First-principles data

crystal & symmetry & functional & bulk modulus K [GPa] \\
\hline
As$_2$NbTe$_2$V & C2/c, monoclinic & PET-OMat-S (machine-learned potential) & 80 \\